compound & symmetry & system & method & remark & result \\
\hline
Mn9Co2Pt & P-3m1 & - & PET-OMat-S (machine-learned potential) & - & bulk modulus 127 GPa \\
tetragonal MoNbTiGe & #99 & - & PET-OMat-S (machine-learned potential) & - & lowest optical phonon at the zone centre (negative if imaginary) 150.8 cm⁻¹ \\
rhombohedral TiMgN₂ & #166 & - & PET-OMAD-S+D3(BJ) (machine-learned potential) & - & volume 9.4 Å³ per atom \\
NbFe2In & Fm-3m & - & OFR2 & - & volume 13.9 Å³ per atom \\
Al5C3N & P63mc & - & WC & doubtful: it includes the strain energy of another functional's geometry & energy of formation -0.39 eV per atom \\
Sr2Zn2GeSn & P-6m2 & - & HISS & - & computed band gap 0.00 eV \\
tetragonal Cs₂PoI₆ & #87 & +4.5% biaxial strain in the (001) plane, other dimensions held & PBEsol & - & mean electronic relative permittivity 4.709; long-wavelength refractive index (mean over directions) 2.170; birefringence (extraordinary less ordinary index) 0.012 \\
tetragonal ZnNi₂Sc₃ & #123 & on the lattice of Sc3Pd2Zn & PET-OMat-S (machine-learned potential) & - & lowest optical phonon at the zone centre (negative if imaginary) 73.12 cm⁻¹ \\